Simulation summary

crystal, space group, theory, result
MgMnMo2N4, P2/c, r2SCAN, magnetic moment per atom 0.00 μB/atom
Ge2IrLaZn, I-4m2, r2SCAN, average Bader charge of La 1.52 e; average Bader charge of Ir -1.10 e; average Bader charge of Zn 0.33 e; average Bader charge of Ge -0.37 e
CeRbSe3Sn, P2_1/m, r2SCAN+rVV10, Ce magnetic moment 1.01 μB
4H-AlN, P63mc, r2SCAN, n(Al 3p) per atom summed over filled states 0.8; centroid of the occupied Al 3p PDOS (E_VBM = 0) -2.85 eV; n(N 2p) per atom summed over filled states 4.6; centroid of the occupied N 2p PDOS (E_VBM = 0) -2.19 eV
ScTi2Ni3, P4/mmm, r2SCAN, modulus of rigidity 52.1 GPa; Young's modulus 140 GPa; transverse contraction ratio 0.34; crystallographic density Dx 6.16 g/cm3; modulus of hydrostatic compression 145 GPa; universal anisotropic index 0.30
Np3O12Rb2Sc, C2/m, r2SCAN+U, Sc quadrupolar coupling magnitude 4.99 MHz; Sc NQR frequency ν_NQR (highest line) 1.03 MHz
In2Ni4Sr3, C2/m, r2SCAN, Re(ε) at 633 nm -3.9; imaginary part of the dielectric constant at a wavelength of 633 nm 13
C11H12O5, Cc, r2SCAN+rVV10 shifted to the HSE06 gap, static refractive index n(0) 1.67; high-frequency dielectric constant ε∞ 2.79; 589 nm refractive index 1.70; long-wavelength birefringence 0.132; refractive-index anisotropy at 589 nm 0.149; Abbe number 34
Cl9Mn2RbTl3, P-3m1, r2SCAN+U+rVV10, mean atomic volume 29.6 Å³/atom
LiThAsO, P4/nmm, HSE06, theoretical band gap 1.12 eV
La2Pt4Si3Ti, P-4m2, r2SCAN, average Bader volume of La 20.3 Å³; average Bader volume of Ti 10.6 Å³; average Bader volume of Pt 23.9 Å³; average Bader volume of Si 13.3 Å³
PtRh9Ru2, P4/mmm, r2SCAN, unscreened plasma energy of the conduction electrons 7.04 eV; minimum unscreened plasma energy over polarizations 5.66 eV; lowest plasmon energy 9.16 eV; −Re(ε)/Im(ε) at a wavelength of 633 nm 1.0; solar absorptance αs (opaque) 17 %; visible light transmission (VLT) through a 10 nm film 9 %
AuCaMg, P4/nmm, r2SCAN, spectral reflectance R(λ) at 450 nm 71 %; spectral reflectance R(λ) at 550 nm 69 %; spectral reflectance R(λ) at 633 nm 69 %; spectral reflectance R(λ) at 650 nm 68 %
Ba2Fe5Ge4, P-1, r2SCAN, E_f -0.23 eV per atom
LaNi4Sn6, Fmm2, r2SCAN, bulk resistivity times mean free path along the axis where the product is largest 23.8 ×10⁻¹⁶ Ω m²
In3La3Pd2Zn, P-62m, r2SCAN, spectral reflectance R(λ) at 450 nm 49 %; spectral reflectance R(λ) at 550 nm 57 %; spectral reflectance R(λ) at 633 nm 58 %; spectral reflectance R(λ) at 650 nm 59 %